ScRhCoIn (F-43m), (110) surface, 8.8 Å film by HSE06 → work function Φ 4.1 eV